Calculated properties

## AlGa₅N₆ (#156)
SevenNet-l3i5 (machine-learned potential) results
volume per atom: 11.5 Å³ per atom

## Ba3ZrTi2O9 (Cmm2), +0.8% biaxial strain in the (100) plane
rigid-ion Morse (force field) results
remark: doubtful
volume per atom: 13.6 Å³ per atom

## L12 Cu₃Fe (#221)
MACE-MPA-0 (machine-learned potential) results
remark: not the ground state
volume per atom: 12.2 Å³ per atom

## PZT 50/50 (#160), -3% strain applied along the [0001] axis
PET-MAD-S 1.6 (machine-learned potential) results
volume per atom: 13.3 Å³ per atom

## LiBiTi2O6 (P4/mmm)
r2SCAN results
volume per atom: 11.5 Å³ per atom

## NbVW2 (P2/m)
PBE results
volume per atom: 15.9 Å³ per atom

## Ba₂O₆SnTi (#123), (001) in-plane biaxial strain of +1.2%
PBEsol results
volume per atom: 13.5 Å³ per atom

## titanium orthosilicate (#216), initial space group I4̄
SevenNet-0 (machine-learned potential) results
volume per atom: 20.9 Å³ per atom

## Fe₂Si₃ (#116), +0.75% strain applied along the [100] axis
PET-OMAD-S (machine-learned potential) results
remark: doubtful
volume per atom: 11.7 Å³ per atom

## S₃Se₄TeW₄ (#8), -1.6% strain applied along the [010] axis
PET-OMAD-S+D3(BJ) (machine-learned potential) results
volume per atom: 18.4 Å³ per atom

## GaInO₆Sc₂ (#146), (0001) in-plane biaxial strain of +1%
PBE results
volume per atom: 11.9 Å³ per atom

## La₂S₆TiV (#225)
PBEsol results
volume per atom: 19.6 Å³ per atom